Calculated properties

r2SCAN gives Se on O's site in monoclinic HfO2 (P21/c) (on the O site with 3 Hf neighbours at a mean 2.08 Å, net spin 0 μB at charge +2 and 1 μB at charge +1) (remark: it has rearranged away from the named sites; one charge is never the lowest (negative U); the host also self-traps holes; such barriers missed their lab check, and real ones can be far lower) a classical hole trapping barrier from configuration-coordinate potential energy curves, defect charge +1 before capture of 0.00 eV and a Marcus barrier height for hole trapping at the defect with charge +1 of 0.00 eV.
rev-vdW-DF2 predicts that Ni_Si in ScSi(010) (Sc-terminated, site depth 5.4 Å) (axes c < a < b) (remark: this method missed its lab check on pure metals; run without spin, though it may be magnetic) has a substitutional defect formation energy E_f (μ_Ni from ferromagnetic bulk Ni, μ_Si from bulk Si) of 0.88 eV.
transition-state theory on rev-vdW-DF2//r²SCAN+rVV10 predicts that the reaction WCl5 → WCl4* + Cl* (with one of the surface's O pulled off it and onto the W, so that the unit has no bond to the surface) on Cu native-oxide surrogate, Cu2O(100) with 5.6 bridging OH per square nanometer (1.43 nm² periodic slab, gas held at 10 Pa) (remark: this method missed its lab check on sticking probabilities; a lower path may exist; a lower, reacted state exists; an electron probably moves on adsorption; includes a rearrangement of the surface; other bonds change too; the product can fall back, so it assumes a further step that takes 1 s) has a log10 of the site-normalised net rate (s⁻¹) at 150 °C, parallel reactions not considered of 4.1, a log10 of the site-normalised net rate (s⁻¹) at 250 °C, parallel reactions not considered of 3.9, a log10 of the site-normalised net rate (s⁻¹) at 350 °C, parallel reactions not considered of 2.0 and a log10 of the site-normalised net rate (s⁻¹) at 450 °C, parallel reactions not considered of -0.1.
PBEsol predicts that Ru ad-cluster of 5 atoms on a freestanding MoS2 sheet one layer thick, lacking one in 16 of its top S atoms (not reacted with the substrate) (remark: the same calculation in r2SCAN+rVV10 missed its lab check) has an energy of the heaped or upright form less the flat-lying form of -1.14 eV.
r²SCAN+rVV10 predicts that a C atom (bonded to 3 H and N; one of 2 alike) of intact adsorbed HNMe2 on bare RuAl(110) (coverage 1.00 per nm²) has a shortest C–H bond length of 1.09 Å, a longest C-H bond distance of 1.10 Å, a d_C-N of 1.48 Å and a z coordinate relative to the highest non-hydrogen atom of the slab without adsorbate of 3.1 Å.
r2SCAN predicts that oxygen vacancy near the SiO2/Si(001) interface (5.9 Å into the amorphous SiO2 from interface 1, total charge 0, reaction: Si-Si + HF → Si-F + H-Si) (remark: one path at one site in one model; only H's modes are counted; not checked against measurements) has a zero-point energy contribution to the forward reaction barrier for hydrogen (¹H) of -0.131 eV, a zero-point vibrational energy (ZPVE) correction to the forward barrier height, deuterium case of -0.092 eV, a ZPVE correction to the reverse reaction barrier with H of -0.097 eV, a ΔZPE‡_rev (D) of -0.069 eV, a zero-point energy of the products minus that of the reactants, with hydrogen of -0.033 eV and a ZPE(final state) − ZPE(initial state), D isotope of -0.024 eV.
HSE06 ΔSCF on r²SCAN+rVV10 geometries gives an O atom (in GaHO; bonded to H and Ga) of the adsorbed product of the step (O)2GaEt* + H2O → (O)2Ga(OH)* + C2H6 (earlier: GaEt3 binds at O-H and loses Et as C2H6, then the grafted group loses Et as C2H6 to another O-H) on hydroxylated β-Ga2O3(010) surface with 5.8 terminal and 5.8 bridging OH groups per nm² (θ = 0.73 nm⁻²) (remark: not checked against measurements; the product may have lower forms) a XPS chemical shift of O 1s vs. O bonded to 2 H in H2O(g) of -3.76 eV.
r2SCAN predicts that Y_Al in α-Al2O3 (R-3c) (q = 0) (remark: such values missed their lab check) has an initial-state chemical shift of the O 1s binding energy with respect to the defect-free host, averaged over 3 atoms located 2.1 Å from the center of the defect of -0.28 eV, an initial-state chemical shift of the O 1s binding energy with respect to the defect-free host, averaged over 3 atoms located 2.3 Å from the center of the defect of -0.27 eV, an initial-state ΔEB(O 1s) w.r.t. perfect crystal (avg. of 2 atoms at r = 3.1 Å from defect center, lower-valued of 2 site types at this r) of 0.10 eV, an initial-state O 1s core-level binding energy shift relative to the pristine crystal, averaged over 3 atoms at 3.1 Å from the defect center (higher value of 2 inequivalent site types at that distance) of 0.20 eV and an initial-state chemical shift of the O 1s binding energy with respect to the defect-free host, averaged over 2 atoms located 4.2 Å from the center of the defect of -0.21 eV.
PBE0-D3(BJ)/SMD//B3LYP-D4 gives NH3-mediated Si–N bond cleavage in the Si(NH2)3-N(SiH3)2 cluster model of SiN_x in water (3 extra explicit H2O, [etchant] = 1 M, associative pathway) (remark: this method missed its lab check; ωB97M-V's Si-N barriers are far below those from measured etch rates) a Gibbs free energy barrier at 25 °C (largest rise from the reactants or any preceding minimum) of 113.6 kJ mol⁻¹ and a base-10 logarithm of the per-bond Eyring rate in s⁻¹ at 25 °C and an etchant concentration of 1 mol L⁻¹ of -7.1.
RPBE//rev-vdW-DF2 predicts that Cu(P(CH3)3) adsorbed on Al-terminated θ-CuAl2(001) (remark: the same calculation in rev-vdW-DF2 missed its lab check) has a formation energy relative to Cu(s), CH4(g), PH3(g) and H2(g) of 0.85 eV.
rev-vdW-DF2 gives an adlayer of AlCl on Pt(111) (1.29 nm² cell) (remark: not checked against measurements; the surface itself rearranges; lies above a mixture of thinner and denser layers in rev-vdW-DF2) an E_ads per adsorbate at 11.7 nm⁻² (average, negative = bound) of -2.97 eV.
r2SCAN predicts that As-substituted SnO2 (P42/mnm, Sn-site dopant fraction x = 6.25%, N_As = 1.7×10²¹ cm⁻³) (without spin-orbit coupling, periodic arrangement of neutral dopant atoms, undoped bulk r2SCAN cell dimensions) (remark: the same calculation in HSE06 missed its lab check) has a Burstein–Moss shift of the undoped host at the same electron concentration in the rigid-band approximation of 1.818 eV, an optical effective mass of the undoped host in the rigid-band approximation at the same electron concentration of 0.454 m0 and an unscreened free-carrier plasma energy from rigid filling of the undoped host's conduction bands to the same electron concentration of 2.29 eV.
r2SCAN predicts that O vacancy with added Cl near the amorphous SiO2/amorphous InGaZnO4 interface (model 2) (0.5 Å into the a-InGaZnO4 from interface 1) (remark: one site in one model; shallow levels aren't counted; includes a wider rearrangement of the stack) has a charge state stable throughout the band gap of amorphous InGaZnO4 of 1 e.
transition-state theory on r²SCAN+rVV10 gives the reaction N-H* + PH2(tBu) → N-PH(tBu)* + H2 (PH2(tBu) = (tert-butyl)phosphine) on amorphous Si2N2O surface terminated with 1.7 NH2, 3.4 OH and 3.4 NH groups per nm² (1.18 nm² periodic slab, gas held at 10 Pa) (remark: this method missed its lab check on sticking probabilities; its edge-sharing tetrahedra may be unusually reactive; one patch of a glass that a learned potential made; the slab has a lower form; with estimated vibrations) a lg(A/s⁻¹) for the forward reaction of the adsorbed reactant, T = 250 °C of 11.5 and a common logarithm of the forward reaction rate coefficient (per second, from the adsorbed state) at 250 °C of -10.5.
r²SCAN+rVV10 gives individual Cr atom on a free-standing 1H-MoSe2 membrane with a single-atom Mo vacancy (remark: not checked against measurements; the atom falls into the opening, which then holds it; leaving the opening costs more) an activation energy for penetration of the sheet from the site where it lands of 0.00 eV.
scalar-relativistic MP2 predicts that a neutral K atom interacting with a neutral Hg atom in vacuum (lowest-energy state found, with respect to the isolated atoms) (remark: not checked against measurements) has a V(r = 0.4 Å) of 4078.4 eV, a V(r = 0.45 Å) of 2891.0 eV, a V(r = 0.6 Å) of 1193.3 eV, a V(r = 0.7 Å) of 702.4 eV, a V(r = 0.8 Å) of 421.9 eV and a V(r = 0.9 Å) of 262.5 eV.